Computed values

Formula, Space group, Case, Theory, Remark, Result
TiCuAl6, "Cmmm, #65", -, HSE06, -, "near-Fermi-level density of states (DOS, window half-width ≈ 0.2 eV) 0.558 states/eV per atom"
NbTi2Mo, "Fm-3m, #225", -, r²SCAN, -, "near-Fermi-level density of states (DOS, window half-width ≈ 0.2 eV) 1.803 states/eV per atom; Fermi velocity averaged over the Fermi surface 4.011 10⁵ m/s; free-carrier plasma energy averaged over all directions 7.756 eV; direction-averaged resistivity scaling figure of merit (ρ_0λ) 3.850 10⁻¹⁶ Ω m²"
ordered PtSe1.5Te0.5, "P3m1, #156", -1% uniaxial strain parallel to [1-100], r2SCAN+D3(BJ), -, "near-Fermi-level density of states (DOS, window half-width ≈ 0.2 eV) 0.248 states/eV per atom; strain energy 0.796 meV/atom; uniaxial stress σ (positive in tension) -1.168 GPa"
Fe5Ga, "C2/m, #12", -, optB88-vdW, -, "near-Fermi-level density of states (DOS, window half-width ≈ 0.2 eV) 0.623 states/eV per atom; spin polarisation of the electronic states near the Fermi level 3.05 %; maximum atom-resolved spin moment 2.291 μ_B"
PtCuAl, "Ama2, #40", -, rev-vdW-DF2, -, "near-Fermi-level density of states (DOS, window half-width ≈ 0.2 eV) 0.340 states/eV per atom"
Y2MoAl3, "R-3m, #166", at the lattice parameters of Sc2MoAl3, r²SCAN, -, "near-Fermi-level density of states (DOS, window half-width ≈ 0.2 eV) 0.658 states/eV per atom; free-carrier plasma energy averaged over all directions 3.546 eV; in-plane Drude plasma frequency 3.491 eV; unscreened plasma frequency along c 3.653 eV; direction-averaged resistivity scaling figure of merit (ρ_0λ) 16.10 10⁻¹⁶ Ω m²; basal-plane ρλ 16.92 10⁻¹⁶ Ω m²"
V2NiSi2, "Immm, #71", -, WC, -, "near-Fermi-level density of states (DOS, window half-width ≈ 0.2 eV) 0.514 states/eV per atom"
niobium gallium carbide MAX phase, "P63/mmc, #194", (10-10) plane strained biaxially by +2.4%, r2SCAN+D3(BJ)-ATM, -, "near-Fermi-level density of states (DOS, window half-width ≈ 0.2 eV) 0.428 states/eV per atom; strain energy 17.77 meV/atom; average in-plane stress (tensile positive) 8.062 GPa"
Mn3HgS3Te, "Pmm2, #25", -, PBEsol+SOC, not the ground state, "near-Fermi-level density of states (DOS, window half-width ≈ 0.2 eV) 0.262 states/eV per atom; maximum atom-resolved spin moment 4.351 μ_B; magnitude of the largest atomic orbital magnetic moment 0.018 μ_B"
VZn3, "Pm-3m, #221", -, LDA, -, "near-Fermi-level density of states (DOS, window half-width ≈ 0.2 eV) 0.451 states/eV per atom; Fermi velocity averaged over the Fermi surface 3.856 10⁵ m/s"
Ag3Si2, "R-3m, #166", -, PBEsol, -, "near-Fermi-level density of states (DOS, window half-width ≈ 0.2 eV) 0.289 states/eV per atom"
Pt5Pd, "Cmmm, #65", +4.5% shear deformation between [001] and [100], r²SCAN, -, "near-Fermi-level density of states (DOS, window half-width ≈ 0.2 eV) 1.648 states/eV per atom; strain energy 6.588 meV/atom; shear stress τ 3.247 GPa"
ScBr2I, "P63/mmc, #194", -, PBEsol, -, "near-Fermi-level density of states (DOS, window half-width ≈ 0.2 eV) 0.691 states/eV per atom"
ZrTiNi2Ge4, "P4mm, #99", -, HSE06, -, "near-Fermi-level density of states (DOS, window half-width ≈ 0.2 eV) 0.429 states/eV per atom; G_VRH 64.38 GPa; VRH-averaged elastic modulus E 165.9 GPa; C11 202.6 GPa; C12 70.47 GPa; C13 113.4 GPa"
W4Ni3, "P6/mmm, #191", at the lattice parameters of Ta4Ni3, HSE06, -, "near-Fermi-level density of states (DOS, window half-width ≈ 0.2 eV) 0.863 states/eV per atom"
MoPt2Au2, "P-3m1, #164", +2% uniaxial strain parallel to [1-100], PBEsol, -, "near-Fermi-level density of states (DOS, window half-width ≈ 0.2 eV) 0.852 states/eV per atom; strain energy 2.353 meV/atom; uniaxial stress σ (positive in tension) 2.337 GPa"
Zr2SiAsTe2, "P-4m2, #115", (001) plane strained biaxially by +0.75%, BEEF-vdW, -, "near-Fermi-level density of states (DOS, window half-width ≈ 0.2 eV) 0.258 states/eV per atom; strain energy 1.272 meV/atom; average in-plane stress (tensile positive) 1.190 GPa"
MgLu3O, "Pmmm, #47", at the lattice parameters of MgSc3O, rVV10, -, "near-Fermi-level density of states (DOS, window half-width ≈ 0.2 eV) 0.678 states/eV per atom"
TaWSe2Te2, "P3m1, #156", "ε_biax = +1% in the (0001) plane, all other strains zero", rVV10, -, "near-Fermi-level density of states (DOS, window half-width ≈ 0.2 eV) 0.533 states/eV per atom; strain energy 2.441 meV/atom; average in-plane stress (tensile positive) 1.577 GPa"
Mo2PdSi3, "Amm2, #38", -, MS1, -, "near-Fermi-level density of states (DOS, window half-width ≈ 0.2 eV) 0.725 states/eV per atom"
Ba2Mg3Si, R-3m, -, r²SCAN, -, "near-Fermi-level density of states (DOS, window half-width ≈ 0.2 eV) 0.645 states/eV per atom; free-carrier plasma energy averaged over all directions 3.574 eV; in-plane Drude plasma frequency 2.946 eV; unscreened plasma frequency along c 4.577 eV; direction-averaged resistivity scaling figure of merit (ρ_0λ) 21.42 10⁻¹⁶ Ω m²; basal-plane ρλ 29.80 10⁻¹⁶ Ω m²"
MoVC2, "P63/mmc, #194", -, rev-vdW-DF2, -, "near-Fermi-level density of states (DOS, window half-width ≈ 0.2 eV) 0.748 states/eV per atom"
HfTaGa, "Fmmm, #69", -, WC, -, "near-Fermi-level density of states (DOS, window half-width ≈ 0.2 eV) 0.403 states/eV per atom"
BaSrNb2O6, "Fm-3m, #225", -, HSE06, -, "near-Fermi-level density of states (DOS, window half-width ≈ 0.2 eV) 0.207 states/eV per atom"